With HSE06, we obtain for Ba3B2S6 [C2/m] a calculated VBM–CBM gap of 3.18 eV.
With HSE06, we obtain for Ni-diopside (CaNiSi2O6) a size of the largest magnetic moment inside any nickel atomic sphere of 1.74 μB.
With r2SCAN, we obtain for Ba2Au3Sn [Pmm2] a visible transmittance T_vis at a film thickness of 10 nm of 39 %, a spectral width of the indefinite-permittivity range of 0.00 eV and a mean imaginary part of the interband dielectric function from 800 to 2500 nm of 24.
Calculations on Mn2Fe2Ru [C2/m] with r2SCAN yield a shortest Fe–Fe distance of 2.41 Å, a dNN(Fe–Ru) of 2.56 Å, a shortest Mn–Mn distance of 2.56 Å and a dNN(Mn–Fe) of 2.57 Å.
Calculations on C14H6N2O4 [P-1] with HSE06 yield a calculated min. direct gap of 2.49 eV and a calculated electronic band gap Eg with SOC included of 2.43 eV.
Calculations on ScRe2O6 [P21/c] with r2SCAN yield a ρλ along the worst axis of 311 ×10⁻¹⁶ Ω m².
Calculations on CuMnCr4Se8 [F-43m] with r2SCAN yield a μ_Cu of -0.17 μB, a μ_Mn of 4.10 μB and a μ_Cr of 2.97 μB.
Calculations on NaTlZn2Br6 [C2/c] with r2SCAN+rVV10 yield a mean Bader charge on sodium atoms of 0.88 e, a mean Bader charge on thallium atoms of 0.70 e, a mean Bader charge on zinc atoms of 1.04 e and a mean Bader charge on bromine atoms of -0.61 e.
With r2SCAN, we obtain for BaSr2Au4 [Immm] a bulk modulus B of 46 GPa.
With r2SCAN+rVV10, we obtain for BaLaGaSe4 [P2_1/m] an electron density-of-states effective mass of 0.60 m_e, a conduction band effective density of states Nc at 300 K of 1.2e+19 per cm³, a splitting between the lowest and second-lowest conduction bands of 0.84 eV, a mh* of 0.55 m_e, a density-of-states mass md* for holes of 1.1 m_e and an effective valence band density of states (300 K) of 2.8e+19 per cm³.
Calculations on Ti6PdN [P-1] with r2SCAN yield an Im ε_inter at ħω = 3 eV of 15 and an Im ε_inter at ħω = 5 eV of 7.7.
With r2SCAN+rVV10, we obtain for In7Bi5 [Cm] a mean Bader atomic volume of indium of 26.9 Å³ and a mean Bader atomic volume of bismuth of 33.7 Å³.